First-principles data

We ran GGA-PBEsol on CsRbPbSnCl6 [P2/m] (remark: doubtful: the cell and its end members may not have kept one structure) and found that its ΔH_mix relative to Cs₂PbSnCl₆ (P4/m) and Rb₂PbSnCl₆ (P4/m) is 1.437 meV/atom.